When Hf$_{3}$ZrC$_{4}$ (space group R$\bar{3}$m, #166) is calculated with PW91, the density of states within about 0.4 eV of the Fermi energy is 0.152 states/eV per atom. We ran rev-vdW-DF2 on Vac$_\text{Nb}^{0}$ (site 1 of 2) in TaNb$_{4}$N$_{5}$ (space group P$\bar{6}$m2, #187) (40-atom supercell, referenced to the pure elements) (remark: doubtful: it includes the strain energy of another functional's geometry) and found that its formation energy is 3.9 eV. When the (11$\bar{2}$0) In$_{3}$PAs$_{2}$ surface (space group P3m1, #156) (film thickness 4.3 Å) is calculated with GGA-PBE, the γ$_{surf}$ is 0.4 J m⁻². When the (11$\bar{2}$0) Ni$_{2}$SbAs surface (space group P$\bar{6}$m2, #187) (film thickness 7.5 Å) is calculated with GGA-PBEsol, the density of states within about 0.2 eV of the Fermi energy is 0.591 states/eV per atom. We ran MACE-MPA-0 (machine-learned potential) on ScIrSi$_{3}$ (space group I4mm, #107) and found that its C44 is 45.87 GPa. When V substituting for Al in alpha-Al2O3 (space group R-3c) (1 in 16) is calculated with r2SCAN meta-GGA, the a is 4.779 Å, the c lattice constant is 13.04 Å, the average distance from the dopant site to its 6 nearest neighbors is 1.995 Å and the volume change per atom is 1.352 %. When a sheet of Hf3SSe3Te2 (space group Cm) (1 layer) is calculated with PBE+D3(BJ), the energy of cleavage is 0.4 J m⁻². We ran GGA-PBEsol on SiGe$_{2}$N$_{4}$ (space group P2$_{1}$/m, #11) and found that its minimum distance between any two atoms is 1.731 Å. When the (110) rock-salt magnesia surface (film thickness 7.5 Å) is calculated with GGA-PBE, the theoretical direct band gap is 1.876 eV. In the lab, bulk MgO (magnesia, Fm-3m) shows a band gap of 7.8 eV. We ran PBE+D3(BJ) on a sheet of InGa3Se4 (space group Cm) (1 layer) and found that its mean NN distance is 2.493 Å, its distance between the outermost atomic planes is 5.105 Å, its a is 3.831 Å and its unit-cell parameter b is 6.643 Å. When the (10$\bar{1}$0) hafnium monosilicide surface (space group P6$_{3}$/mmc, #194) (film thickness 12.8 Å) is calculated with GGA-PBEsol, the mean NN distance is 2.664 Å, the extent of the slab's atomic coordinates along the surface normal is 11.49 Å and the minimum distance between any two atoms is 2.643 Å. When BaNbS$_{3}$ (space group P6$_{3}$/mmc, #194) is calculated with rev-vdW-DF2 (remark: doubtful: the average over energy may be far from the value at the Fermi level itself, and can even change the other way), the density of states within about 0.4 eV of the Fermi energy is 0.482 states/eV per atom.